permingeatite (Cu3SbSe4), Ca incorporated on the Sb sublattice, 1 in 4
functional: GAM
near-Fermi-level density of states (DOS, window half-width ≈ 0.4 eV): 0.538 states/eV per atom

YBiO3 (C2/c), Sn incorporated on the Bi sublattice, 1 in 8
functional: HSE06 hybrid DFT
ΔE_sub: 0.48 eV

HfGeO4 (Cmmm), neutral Ge vacancy, 24-atom cell
functional: r2SCAN meta-GGA
total magnetization of the cell: 4 Bohr magnetons
maximum local spin moment: 0.945 Bohr magnetons

SiP2O7 (P21/c), Ga incorporated on the Si sublattice, 1 in 4
functional: r2SCAN meta-GGA
calculated largest energy gap near the Fermi level: 5.990 eV
calculated E_gap (HOMO-LUMO): 0.000 eV

ordered Hf0.5Zr0.25Ti0.25PtS4 (C2/m)
functional: PET-OMat-S+D3(BJ) (machine-learned potential)
bulk modulus K: 43 GPa

InGa2 (Fd-3m)
functional: HSE06 hybrid DFT
remark: doubtful
near-Fermi-level density of states (DOS, window half-width ≈ 0.4 eV): 0.440 states/eV per atom

Mg2Y3In (P4/mmm), (1 1 0)-oriented surface, 8.0 Å film
functional: DFT (PBEsol)
near-Fermi-level density of states (DOS, window half-width ≈ 0.2 eV): 1.096 states/eV per atom

Ti6Al2O, (0001) film, about 9 Å thick (on the ordered crystal's own axes), with Sn for the outermost Ti
functional: r2SCAN meta-GGA
calculated band gap Eg: 0.00 eV